DFT results

## amorphous In-Ga-Zn oxide (In:Ga:Zn = 1:2:1), O atom (bonded to 3 Ga and 1 Zn; 2.78 Å from the defect) at an O vacancy (charge +2; the missing O was bonded to 3 Ga; nearest metals Ga at 2.0 Å, Ga at 2.1 Å, Ga at 2.2 Å, Zn at 2.7 Å and Zn at 3.1 Å)
HSE06 on r2SCAN geometries results
remark: such values missed their lab check; a learned potential made the glass
¹⁷O QCC (C_Q): 2.24 MHz